Simulation summary

At the PBEsol level, AlFe$_{5}$Ti$_{4}$ in P4/mmm shows a DOS within ~0.2 eV of E$_{F}$ of 0.449 states/eV per atom, a G$_{VRH}$ of 104.4 GPa, an E$_{VRH}$ of 268.1 GPa, a C$_{11}$ of 397.2 GPa, a C$_{12}$ of 114.8 GPa and a C$_{13}$ of 109.8 GPa.
At the LDA level, the PtTa (110) surface in P4/nmm (9.4 Å film) shows a DOS within ~0.2 eV of E$_{F}$ of 0.778 states/eV per atom.
According to r2SCAN, the InMnTi$_{2}$ (110) surface in P4/mmm (8.5 Å film) has a DOS within ~0.2 eV of E$_{F}$ of 0.631 states/eV per atom.
According to PBEsol, the AlPtSc (001) surface in Pnma (11.3 Å film) has a DOS within ~0.2 eV of E$_{F}$ of 0.623 states/eV per atom.
According to r2SCAN, the NiRb$_{3}$O$_{2}$ (100) surface in P4$_{2}$/mnm (12.5 Å film) has a DOS within ~0.2 eV of E$_{F}$ of 0.519 states/eV per atom and a maximum atom-resolved spin moment of 0.966 Bohr magnetons.
At the EV93 level, the Ru$_{3}$TaSi$_{2}$ (110) surface in P4/mmm (8.2 Å film) shows a DOS within ~0.2 eV of E$_{F}$ of 0.544 states/eV per atom.
According to HSE12s, a freestanding sheet of Ta$_{5}$Te$_{2}$ in I4/mmm (1 layer) has a DOS within ~0.2 eV of E$_{F}$ of 0.475 states/eV per atom.
According to N12, a (100) film of TiWCu (about 8 Å thick (on the ordered crystal's own axes), with Ni for the outermost Cu) has a DOS within ~0.2 eV of E$_{F}$ of 1.000 states/eV per atom.